First-principles data

formula  symmetry  case  functional  remark  result
In₃GaSe₃S  Pmc2₁  -  vdW-DF2  -  electron band mass 0.10 mₑ
SrPtZn  P-6m2  -  r²SCAN-L  doubtful: it includes the strain energy of another functional's geometry  ΔE_f -0.8 eV/atom
yttrium(III) telluride (001) surface  Fddd  film thickness 6.4 Å  HSE06  -  valence band maximum below the vacuum level 5.2 eV
LaCo2GeN  Cmcm  -  HSEsol  -  density of electronic states g(E) within roughly 0.4 eV on either side of the Fermi level 0.275 states/eV per atom; spin polarisation near the Fermi level 1.74 %; maximum site-projected spin moment 1.870 μB